First-principles data

r2SCAN meta-GGA run on V-phase Nb4Ni4Si7, (301) facet, NM calculation finished: work function = 4.7 eV
r2SCAN meta-GGA run on tetragonal MnNi6Ge (P4/mmm, #123), (201) facet finished: work function = 4.7 eV
r2SCAN meta-GGA run on rhombohedral Ti3Nb3Sn2 (R32, #155), (0001) facet finished: work function = 3.9 eV
r2SCAN meta-GGA run on orthorhombic Fe5Co6Si (Immm, #71), (100) facet finished: work function = 4.9 eV
r2SCAN meta-GGA run on La2Cu2Al (Immm), (013) surface finished: work function = 3.2 eV
r2SCAN meta-GGA run on hexagonal SrNi2Al9 (P6/mmm, #191), (20-21) facet, NM calculation finished: work function = 4.1 eV
r2SCAN meta-GGA run on tetragonal MnCoAl2 (P4/mmm, #123), (103) facet finished: work function = 4.4 eV
r2SCAN meta-GGA run on orthorhombic Ca3ZnO (Cmcm, #63), (110) facet finished: work function = 2.8 eV
r2SCAN meta-GGA run on Pd4AuB (C2/m), (31-1) surface finished: work function = 4.9 eV
r2SCAN meta-GGA run on orthorhombic Ca2NiPd2 (Immm, #71), (112) facet, NM calculation finished: work function = 3.4 eV
r2SCAN meta-GGA run on tetragonal NdZnGa3 (I4mm, #107), (110) facet finished: work function = 3.9 eV
r²SCAN+rVV10 run on tetragonal Y4BiTe7 (P-4m2, #115), (110) facet finished: work function = 4.2 eV